Simulation summary

We ran r2SCAN meta-GGA on orthorhombic TlAg₃S₂ (Pbcn, no. 60) and found that its Bader partial charge averaged over Tl sites is 0.56 e, its Bader partial charge averaged over Ag sites is 0.35 e and its Bader partial charge averaged over S sites is -0.80 e.
We ran r²SCAN shifted to the HSE06 gap on Ho3ReO7 (C2221) and found that its refractive index at 589 nm for light polarized along a is 2.19, its index of refraction along b at a wavelength of 589 nm is 2.32 and its n_c(589 nm) is 2.22.
We ran r²SCAN+rVV10 on trigonal YAgP₂Se₆ (P3̄1c, no. 163) and found that its mean atoms-in-molecules (AIM) basin volume for Ag is 20.3 Å3, its mean atoms-in-molecules (AIM) basin volume for Y is 15.3 Å3, its mean atoms-in-molecules (AIM) basin volume for P is 14.9 Å3 and its mean atoms-in-molecules (AIM) basin volume for Se is 31.6 Å3.
When orthorhombic Cs₂NaLuAs₂ (Ibam, no. 72) is calculated with r²SCAN+rVV10, the average electron effective mass is 0.49 m0.
We ran r²SCAN+rVV10 on trigonal Sr₂CaBi₂ (P3̄m1, no. 164) and found that its average electron effective mass is 0.14 m0.
When YHf3N4 (P63/mmc) is calculated with r2SCAN meta-GGA, the formation enthalpy is -1.9 eV/atom.
As measured, FePO4 (phase not stated) has a refractive index of 1.77 (at 589 nm, greatest principal value). We ran r²SCAN+U shifted to the HSE06 gap on monoclinic ferric orthophosphate (P2₁/c, no. 14) and found that its long-wavelength limit of the optical refractive index n_∞ is 1.73, its ion-clamped dielectric constant is 2.99, its refractive index at 589 nm is 1.78, its birefringence in the long-wavelength limit is 0.025, its optical anisotropy Δn (589 nm) is 0.031 and its Abbe number V_d is 19.
When orthorhombic Pt₂FeGe (Fmmm, no. 69) is calculated with r2SCAN meta-GGA, the germanium 4p occupation number per atom is 2.9 and the centroid of the occupied Ge 4p PDOS (E_F = 0) is -5.26 eV.
We ran r²SCAN+rVV10 on rhombohedral Cs₃Lu₂Cl₉ (R3̄c, no. 167) and found that its in-plane electron effective mass m*_ab is 7.5 m0 and its conduction-band effective mass along c is 1.6 m0.
We ran r2SCAN meta-GGA on tetragonal Sc₂RhZn (P4/mmm, no. 123) (remark: metallic, and in good metals electrons carry most of the heat) and found that its carrier thermal conductivity at 300 K according to the Wiedemann–Franz law is 46 W/m·K, its ratio of bulk modulus to shear modulus is 2.35, its longitudinal sound velocity is 5.24 km/s, its speed of sound (transverse waves) is 2.73 km/s, its mean sound speed is 3.06 km/s, its Θ_D is 350 K and its minimum lattice thermal conductivity κ_min is 0.88 W/m·K.
We ran r²SCAN+U+rVV10 on trigonal RbTlWCl₆ (P3̄1c, no. 163) and found that its mean atoms-in-molecules (AIM) basin volume for Rb is 29.5 Å3, its mean atoms-in-molecules (AIM) basin volume for Tl is 33.8 Å3, its mean atoms-in-molecules (AIM) basin volume for W is 13.0 Å3 and its mean atoms-in-molecules (AIM) basin volume for Cl is 32.2 Å3.
We ran r²SCAN+rVV10 on rhombohedral Ca(OTf)2 (R3̄, no. 148) and found that its bulk modulus B_0 is 9 GPa.
When NiCuSn4 (P4/mmm) is calculated with r2SCAN meta-GGA, the C_abs/V of a small sphere in water (400–700 nm) is 12 μm²/μm³ and the C_abs/V of a small sphere in water (700–1350 nm) is 3.3 μm²/μm³.
We ran r2SCAN meta-GGA on orthorhombic gallium orthotantalate (Pbcn, no. 60) and found that its density of states effective mass for electrons is 0.87 m0, its N_c at 300 K is 2e+19 per cm³, its energy offset of the second conduction band from the first is 0.54 eV, its hole effective mass m_p* is 2.1 m0, its hole DOS effective mass is 3.3 m0 and its N_v at 300 K is 1.5e+20 per cm³.
We ran r²SCAN+U on orthorhombic BaPr₂NiO₅ (Immm, no. 71) and found that its 44 component of the elastic stiffness tensor in Voigt notation is 45.1 GPa, its 55 component of the elastic stiffness tensor in Voigt notation is 78.7 GPa and its 66 component of the elastic stiffness tensor in Voigt notation is 33.7 GPa.
We ran r2SCAN meta-GGA on Ca2RhSi3 (Fmmm) and found that its formation enthalpy is -0.7 eV/atom.
When BaV2SiO8 (C2/m) is calculated with r2SCAN meta-GGA, the volume per atom is 14 Å3/atom.
We ran r²SCAN+U on Mn5In3O12 (P1) and found that its manganese 3d occupation number per atom is 4.9, its centroid of the occupied Mn 3d PDOS (E_F = 0) is -4.36 eV, its indium 5s occupation number per atom is 0.6, its centroid of the occupied In 5s PDOS (E_F = 0) is -6.61 eV, its indium 5p occupation number per atom is 0.7 and its centroid of the occupied In 5p PDOS (E_F = 0) is -5.14 eV.
When MgCrSi4O10 (P4/ncc) is calculated with r²SCAN+U, the largest local spin moment inside an integration sphere is 3.08 Bohr magnetons and the ΔE (lowest non-altermagnetic order minus lowest altermagnetic order) is -0.3 meV per magnetic atom.
When orthorhombic K₂LiMnP₂ (Ibam, no. 72) is calculated with r2SCAN meta-GGA, the spontaneous magnetization is 0.33 T and the electron spin polarisation at ε_F is 100 %.
We ran r2SCAN meta-GGA on rhombohedral SnNb₃(PO₄)₆ (R3, no. 146) and found that its tin 5s occupation number per atom is 0.6, its occupied Sn 5s band centre relative to the VBM is -12.03 eV, its tin 5p occupation number per atom is 0.9, its occupied Sn 5p band centre relative to the VBM is -8.99 eV, its niobium 4d occupation number per atom is 2.4 and its occupied Nb 4d band centre relative to the VBM is -7.16 eV.
When monoclinic TlCrF₄ (C2/c, no. 15) is calculated with r²SCAN+U, the spacing between the uppermost valence band and the next one of like spin is 0.01 eV.
We ran r2SCAN meta-GGA on hexagonal Sc₁₀Ge₃Sb₃ (P6̄2m, no. 189) and found that its 11 component of the elastic stiffness tensor in Voigt notation is 177 GPa, its 12 component of the elastic stiffness tensor in Voigt notation is 63.8 GPa, its 13 component of the elastic stiffness tensor in Voigt notation is 37.5 GPa, its 33 component of the elastic stiffness tensor in Voigt notation is 144 GPa and its 44 component of the elastic stiffness tensor in Voigt notation is 56.9 GPa.
When tetragonal HfTi₈ (I4/mmm, no. 139) is calculated with r2SCAN meta-GGA, the G is 40.3 GPa, the elastic modulus (E) is 108 GPa, the Poisson's ratio σ is 0.34, the mass per unit volume is 5.78 g/cm³, the B is 110 GPa and the A_U is 2.1.
We ran r2SCAN meta-GGA on tetragonal Sr₂Mn₂OSe₂F₂ (I4/mmm, no. 139) and found that its G is 37.7 GPa, its elastic modulus (E) is 95.6 GPa, its Poisson's ratio σ is 0.27, its mass per unit volume is 5.11 g/cm³, its B is 65.3 GPa and its A_U is 0.41.
We ran r²SCAN+rVV10 on Rb2KAs2Cl9 (P321) and found that its mean atoms-in-molecules (AIM) basin volume for Rb is 27.6 Å3, its mean atoms-in-molecules (AIM) basin volume for K is 23.5 Å3, its mean atoms-in-molecules (AIM) basin volume for As is 13.7 Å3 and its mean atoms-in-molecules (AIM) basin volume for Cl is 30.8 Å3.
We ran HSE06 hybrid DFT on monoclinic Na₆ZnSi₂ (C2/m, no. 12) and found that its theoretical E_g is 0.3 eV.
We ran r2SCAN meta-GGA on DyOs2 (P63/mmc) and found that its dysprosium 5d occupation number per atom is 2.2, its centroid of the occupied Dy 5d PDOS (E_F = 0) is -2.75 eV, its osmium 5d occupation number per atom is 6.9 and its centroid of the occupied Os 5d PDOS (E_F = 0) is -3.02 eV.
We ran r²SCAN+rVV10 on monoclinic SnN₂S₂ (C2/m, no. 12) and found that its formation enthalpy is -0.3 eV/atom.
We ran r2SCAN meta-GGA on BaIrTeO6 (P312) and found that its site-averaged Ir spin moment (incl. induced contributions) is 1 Bohr magnetons.
We ran r2SCAN meta-GGA on cubic CuZn₇ (Fm3̄m, no. 225) and found that its C_abs/V of a small sphere in water (400–700 nm) is 7.1 μm²/μm³ and its C_abs/V of a small sphere in water (700–1350 nm) is 1.1 μm²/μm³.
We ran r2SCAN meta-GGA on monoclinic Nb₂Co₃Pt₄ (C2/m, no. 12) (remark: metallic, and in good metals electrons carry most of the heat) and found that its ratio of bulk modulus to shear modulus is 2.38, its longitudinal sound velocity is 4.97 km/s, its speed of sound (transverse waves) is 2.58 km/s, its mean sound speed is 2.89 km/s, its Θ_D is 354 K and its minimum lattice thermal conductivity κ_min is 0.95 W/m·K.